compound & symmetry & system & measured & functional & remark & result \\
\hline
W3MoS4Se4 & P-6m2, hexagonal & - & - & rev-vdW-DF2 & doubtful: it includes the strain energy of another functional's geometry & formation energy per atom -0.78 eV per atom \\
ZrHfO4 & R-3m, rhombohedral & same cell size and shape as ZrTiO4 & - & GGA-PBEsol & - & GH 133.2 GPa; VRH-averaged elastic modulus E 355.5 GPa; C11 526.6 GPa; C13 305.5 GPa; C33 469.6 GPa \\
Ni & Fm-3m & - & shear modulus 76 GPa (fcc), Young's modulus 200 GPa (fcc, 298 K), C11 247 GPa (cubic, single crystal, 298 K) & RPBE & - & electronic DOS in a window of about ±0.2 eV centered on the Fermi energy 1.707 states/eV per atom; mean carrier speed at the Fermi energy 2.769 10⁵ m/s; spin polarisation in the vicinity of the Fermi level -79.04 %; GH 91.02 GPa; VRH-averaged elastic modulus E 234.0 GPa; C11 257.9 GPa \\
TaGe & F-43m, cubic & - & - & WC & - & electronic DOS in a window of about ±0.2 eV centered on the Fermi energy 0.808 states/eV per atom; mean carrier speed at the Fermi energy 3.895 10⁵ m/s \\